DFT results

[LAK on r²SCAN geometries] amorphous multicomponent oxide with In, Ga and Zn cations in a mole ratio of 5:1:6, O atom (bonded to 2 In and 2 Zn; 3.01 Å from the defect) at interstitial H (charge -1; as a hydroxyl; nearest metals In at 2.2 Å, Zn at 2.4 Å, Zn at 2.5 Å, In at 2.5 Å and In at 2.9 Å) (remark: such values missed their lab check; a learned potential made the glass; metals trap two of the electrons, and in HSE06 such forms are almost never as stable as charge +1; includes a lasting rearrangement of the glass): C_Q(¹⁷O) = 1.89 MHz
[r²SCAN] a-In-Ga-O (cation ratio In:Ga = 1:5), O atom (bonded to 1 In and 2 Ga; 3.73 Å from the defect) at interstitial H (charge +1; as a hydroxyl; nearest metals Ga at 2.3 Å, Ga at 2.6 Å, Ga at 2.6 Å, Ga at 2.7 Å and Ga at 2.9 Å) (remark: such values missed their lab check; a learned potential made the glass): C_Q(¹⁷O) = 4.68 MHz, asymmetry ηQ of the quadrupole coupling tensor = 0.51
[HSE06 on r²SCAN geometries] amorphous InGaZnO4 (cooled at 3 K/ps), O atom (bonded to 2 In and 1 Ga; 3.67 Å from the defect) at interstitial H (charge +1; as a hydroxyl; nearest metals Zn at 2.6 Å, Ga at 2.6 Å, Zn at 2.7 Å, In at 2.8 Å and In at 3.2 Å) (remark: such values missed their lab check; a learned potential made the glass; includes a lasting rearrangement of the glass): C_Q(¹⁷O) = 4.44 MHz
[LAK on r²SCAN geometries] amorphous In-Ga oxide (In:Ga = 3:1), O atom (bonded to 2 In and 1 Ga; 3.28 Å from the defect) at an O vacancy (charge 0; the missing O was bonded to 4 In; nearest metals In at 1.8 Å, In at 2.2 Å, In at 2.3 Å, In at 2.4 Å and Ga at 3.6 Å) (remark: such values missed their lab check; a learned potential made the glass): C_Q(¹⁷O) = 4.28 MHz